DFT results

orthorhombic silver indium sulfide, (100) facet, AgInS2 termination above AgInS2 and AgInS2, from the bulk band edges / r2SCAN / electron affinity 5.18 eV
bixbyite indium oxide, Be diffusing interstitially, +2 charge state / HSE06 / 3D migration energy barrier Em 1.81 eV
Ag2Te2O5 (Ima2) / r²SCAN+rVV10 / energy above the convex hull 70 meV atom⁻¹ / E_coh 3.62 eV per atom / density 6.90 g cm⁻³ / DFT+SOC formation energy -0.767 eV per atom
V0.75Mo2.25Si (Pm-3n), random alloy / r2SCAN / average volume per atom 14.1 Å^3/atom